Calculated properties

* SiH4* → SiH3* + H*, Co/Si-terminated CoSi(100), 0.6 iPr-dad nm⁻² precoverage, 1.56 nm² cell, iPr-dad: 1,4-diisopropyl-1,4-diazabutadiene: optB88-vdW//rev-vdW-DF2 (remark: the same calculation in rev-vdW-DF2 missed its lab check on clean surfaces' barriers; an adsorbed state may be short-lived; the saddle has no imaginary mode on a rigid slab; the saddle is mainly another motion than the bond's breaking) reaction barrier measured from the adsorbed reactant 0.15 eV
* Ge, substitutional Hg impurity (HgGe), at the measured lattice, charge 0, spin 1, about C3v symmetry, nucleus: Ge with 4 Ge at 2.44 to 2.45 Å, 6.24 Å from the atom with the most spin, mean of 3 alike: HSE (remark: the ground state is unsure; probably depends on the cell's size; sensitive to the k-mesh; the isotropic part lacks core polarization) ⁷³Ge A-tensor principal component with the smallest absolute value -0.64 MHz, principal HFCC A(⁷³Ge), intermediate in magnitude -0.72 MHz, principal component of A(⁷³Ge) with the largest absolute value -2.81 MHz
* monoclinic HfO2, pair made of a H interstitial and a substitutional Sc impurity at the Hf site (H_i–Sc_Hf), charge +1, spin 1/2, about C1 symmetry, nucleus: Hf with 7 O at 2.05 to 2.21 Å, 2.19 Å from the atom with the most spin: r2SCAN on HSE06 geometries (remark: the isotropic part lacks core polarization) A_iso(¹⁷⁷Hf) -15.6 MHz, axial part (A∥ − A_iso)/2 of the ¹⁷⁷Hf hyperfine tensor -0.60 MHz
* α-Ga2O3 in R-3c, Mg on Ga's site, charge +1: HSE nearest-neighbor Mg–O distance 1.91 Å, Mg–O stretching force constant for the nearest O atom 9.0 eV/Å², Mg–O distance to the 2nd nearest O atom 1.96 Å, radial Mg–O force constant kr (2nd closest neighbouring O atom) 7.5 eV/Å², distance between Mg and its 3rd closest O neighbor 1.98 Å, spring constant for stretching between magnesium and the 3rd closest oxygen atom 5.6 eV/Å²
* reaction Co(Me-amd)2(g) + 8 N2O(g) → Co(s) + 4 CO2(g) + 4 HCN(g) + 7 H2(g) + 8 N2(g), Me-amd: N,N'-dimethylacetamidinate: r2SCAN+rVV10//rev-vdW-DF2 (remark: this method missed its lab check, putting depositions too far uphill) reaction energy (electronic) -11.38 eV, reaction free energy at 200 °C with each gas at 1 bar -22.48 eV, reaction free energy at 300 °C with each gas at 1 bar -24.37 eV, reaction free energy at 400 °C with each gas at 1 bar -26.29 eV
* the aqueous cleavage of the Si-C bond of Si(OH)3-CH2Si(OH)3 (a cluster model of SiC or SiCO) by acid hydrolysis with H3O⁺, 3 further explicit waters, etchant at 1 mol/L, dissociative path: ωB97M-V/SMD//B3LYP-D4 (remark: this method missed its lab check; no saddle was found, so a constrained structure stands in for it; probably too high, as the hydronium must stay beside the bond) ΔE_elec of TS3 relative to the reactant asymptote, Si-O bond formation and single H transfer 85.4 kJ mol⁻¹
* TaN in P-6m2, P interstitial migration, P replacing N at rest, the N atom expelled, fastest in-plane direction of (001), 1 bar PH3 + 1 bar H2, ideal dilute solution, no compound phase: r2SCAN+rVV10 + harmonic transition-state theory on rescaled r2SCAN geometries and vibrations (remark: not checked against measurements; the small cell strains the interstitial, raising its energy; the small cell strains the saddle, raising its energy; a lower path may have been missed) log₁₀[Φ/(atoms m⁻¹ s⁻¹)] at 100 °C -125.3, log₁₀[Φ/(atoms m⁻¹ s⁻¹)] at 400 °C -59.0, log₁₀[Φ/(atoms m⁻¹ s⁻¹)] at 800 °C -28.3
* Cu_Ti in Ti5Si3(0001) (Si/Ti-terminated, site depth 1.1 Å): BEEF-vdW on rescaled rev-vdW-DF2 geometries (remark: the same calculation in rev-vdW-DF2 missed its lab check on pure metals) formation energy of substitutional Cu on the Ti site (referenced to the elemental solids) 1.78 eV, solute segregation energy (zero at the corresponding site 3.8 Å deep, negative where this site is more stable) 0.33 eV
* non-crystalline HfOF2, reaction HfBr3* + F* + HBr(g) → HfBr4* + HF(g) at a top Hf atom (originally bonded to 6 F), 1.39 nm² surface cell: r2SCAN+rVV10 (remark: not checked against measurements; a state may be metastable; one site of one small amorphous model) reaction energy of the ligand's uptake 0.67 eV
* single Re atom adsorbed on Ni(100): transition-state theory on RPBE (remark: the same calculation in r2SCAN+rVV10 missed its lab check on barriers; the adatom is metastable, as it's lower once it enters or rearranges the surface; the prefactor is assumed, and may be tenfold off) adatom-surface atom exchange rate per path at 25 °C 1.6 s⁻¹, adatom-surface atom exchange rate per path at 100 °C 490 s⁻¹, adatom-surface atom exchange rate per path at 250 °C 340000 s⁻¹, adatom-surface atom exchange rate per path at 400 °C 1.3e+07 s⁻¹
* 5-fold site on the CrF3(01-12) surface, top Cr atom (originally bonded to 5 F) carrying 1 Me2amd (the surface has 1 F fewer; Me2amd = N,N'-dimethylacetamidinate), 1.27 nm² surface cell: r2SCAN+rVV10 Cr Bader charge 2.01 e, sum of the Bader charges of the ligands -0.29 e, Δz(Cr), outward positive 0.15 Å, shortest Cr-surface bond distance, d_min 1.89 Å, number of bonds still linking the Cr atom to the surface 5
* non-polar orthorhombic (Pbcn) HfO2 with C on 3.12% of the anion sites and compensating vacancies on 3.12% of the O sites, Hf32C2O60 supercell, zero stress: r2SCAN+rVV10 (remark: not checked against measurements) energy above the polar orthorhombic phase (Pca2_1) 105.3 meV per formula unit